Formula  Case  Functional  Remark  Result
NH2- and H-covered (10-10) face of AlN (one NH2 on each topmost aluminum, one H on each topmost nitrogen)  etch step *Al + *NH2 + HCl(g) → *Al-Cl + NH3(g) (HCl turning NH2 into NH3), simulation cell of 0.93 nm²  RPBE//r²SCAN+rVV10  not checked against measurements  energy of reaction for infinitely separated reactants and products -0.86 eV; reaction energy E_rxn (separated reactants to separated products, best of the sites sampled) -0.97 eV
amorphous In-Zn-O with In:Zn = 1:2  Zn atom (neighbours O at 1.92, 1.97, 1.97 and 2.22 Å; nearest metal Zn at 2.59 Å; 3.13 Å from the defect) at interstitial H (charge +1; as a hydroxyl; nearest metals Zn at 2.5 Å, Zn at 2.5 Å, In at 2.7 Å, In at 2.9 Å and Zn at 3.1 Å)  r²SCAN ΔSCF  not checked against measurements; a learned potential made the glass; includes a lasting rearrangement of the glass; without the cell's charged background, about 0.2 eV higher per unit of positive charge  Zn 2p chemical shift in binding energy, referenced to the average of all Zn sites in the defect-free film 0.55 eV
reaction IrO(hfac)* → Ir(hfac)* + O* on Ir(211)  hfac: hexafluoroacetylacetonate  harmonic transition-state theory on optB88-vdW//rev-vdW-DF2  the same calculation in rev-vdW-DF2 missed its lab check on barriers  log10 of the forward rate coefficient in s⁻¹ at 200 °C 4.1; log10 of the forward rate coefficient in s⁻¹ at 300 °C 5.4; log10 of the forward rate coefficient in s⁻¹ at 400 °C 6.4; log10 of the reverse rate coefficient in s⁻¹ per surface site at 300 °C, for unit coverages of the reacting species 1.3
borophosphosilicate glass with three B and two P to 14 Si (modelled as Si28B6P4O75)  reaction P-O + H2 → P-H + H-O of one molecule with one P-O bond, at one 1.58 Å bond picked for a low transition state, with the attacked P bonded to 4 O, and the leaving O to 1 P and 1 Si at an angle of 122° to the bond, in the product  r²SCAN+rVV10  the glass is a bond-switching model  P···O separation of the attacked centre and the leaving atom 3.03 angstrom; distance of the molecule's attacking hydrogen atom from the attacked phosphorus atom 1.39 angstrom; interatomic distance between the reacting molecule's attacking H and the migrating H 2.37 angstrom; separation between the departing oxygen and the hydrogen being transferred 0.99 angstrom
yttrium- and fluorine-doped HfO2 in the nonpolar Pbcn o-phase (3.12% of cation sites and 1.56% of anion sites, respectively)  fully relaxed Hf31YO63F supercell, one special quasi-random structure  r2SCAN  not checked against measurements  shortest axis of the pseudocubic unit cell 4.917 angstrom; median of the three pseudocubic lattice parameters 5.233 angstrom; max(apc, bpc, cpc) 5.743 angstrom
free pair of neutral arsenic and xenon atoms  lowest electronic state found, relative to the separated-atom limit  scalar-relativistic Hartree-Fock  not checked against measurements  potential energy of interaction with the atoms 1.3 Å apart 71.79 eV; potential energy of interaction with the atoms 1.4 Å apart 50.66 eV; potential energy of interaction with the atoms 1.5 Å apart 35.85 eV; potential energy of interaction with the atoms 1.6 Å apart 25.46 eV; potential energy of interaction with the atoms 1.8 Å apart 13.16 eV; potential energy of interaction with the atoms 2 Å apart 7.268 eV
tetragonal (P42/nmc) ZrO2 with Ce on 12.5% of the cation sites, with the dopants clustered on neighbouring sites  stress-free, Zr28Ce4O64 cell  HSE06 on r²SCAN+rVV10 geometries  not checked against measurements  theoretical band-gap energy (counting any defect levels) 4.14 eV
2×1-reconstructed Si(001), otherwise H-terminated  reaction SiCl2(g) → SiCl2* (addition to dangling bonds; the Si atom bridges the two sites) at the two atoms of one dimer (bare Si and bare Si), A = 2.36 nm² per surface cell  HSE06-D3(BJ)//r²SCAN+rVV10 with a ωB97M-V cluster correction  not checked against measurements; one of the step's bonds has already formed  pre-reaction adsorption energy, negative when bound -2.09 eV
isolated Ti atom on free-standing monolayer 1H-MoS2 stretched biaxially by 6%, with two closest-spaced S vacancies on opposite faces  adsorption minimum, periodically repeated 79-atom sheet  HSE06+rVV10 on r²SCAN+rVV10 geometries  -  ε_HOMO relative to E_vac on the atom's side -5.91 eV; E_LUMO vs. vacuum level on the side with the atom -5.03 eV
aluminum arsenide AlAs  boron interstitial defect (B_i), dopant-favourable growth limit, μ_B − μ_B(elemental) = -0.05 eV  r²SCAN with HSE06 band edges  a lower state may be missing; not checked against measurements  E_f(q = +2, EF = E_VBM) 3.10 eV; E_f(q = +1, EF = E_VBM) 3.32 eV; E_f(q = 0, EF = E_VBM) 4.63 eV; E_f(q = -1, EF = E_VBM) 6.28 eV; midgap formation energy 4.37 eV
amorphous In-Ga-Zn oxide (In:Ga:Zn = 1:3:2)  O atom (bonded to 4 Zn; 3.75 Å from the defect) at interstitial H (charge -1; as a hydroxyl; nearest metals Ga at 2.4 Å, Zn at 2.5 Å, Zn at 2.5 Å, Zn at 2.7 Å and Ga at 2.7 Å)  r2SCAN  such values missed their lab check; a learned potential made the glass; metals trap two of the electrons, and in HSE06 such forms are almost never as stable as charge +1; includes a lasting rearrangement of the glass  ¹⁷O C_Q 2.35 MHz; electric field gradient asymmetry parameter 0.81
gaseous BMeEt⁺  singlet, cation of: ethyl(methyl)boron  ωB97X-D3(BJ)  -  stockholder (Hirshfeld) charge on B 0.50 e; sum of Hirshfeld atomic charges over the CH3 ligand 0.23 e; Hirshfeld (stockholder) charge of the coordinated ethyl group 0.27 e
low-density amorphous InGaZnO4 (4.75 g/cm³)  O atom (bonded to 3 In at 2.09 to 2.11 Å), defect-free quenched configuration #2  r2SCAN  such values missed their lab check; a learned potential made the glass  ¹⁷O C_Q 4.20 MHz; electric field gradient asymmetry parameter 0.39
SnO2 (P42/mnm) with P on 6.25% of the Sn sites (1.7×10²¹ cm⁻³)  periodic array of neutral dopants, at the undoped r2SCAN lattice, no spin-orbit coupling  HSE06 on r²SCAN geometries  not checked against measurements; the Fermi level is uncertain  Fermi level relative to the conduction band minimum 1.706 eV
free-standing monolayer TiS3  -  HSE06  such values missed their lab check  valence band edge position relative to vacuum -5.76 eV
O-site vacancy in 1:2 In:Ga amorphous oxide (cation atomic ratio)  180-atom model no. 4  r2SCAN  a learned potential made the glass; not checked against measurements; the RPA puts such levels lower in energy; corrected for the glass's own relaxation  defect level +2/0 below EC (positive = below the CBM), with each charge state at its minimum-energy site -0.41 eV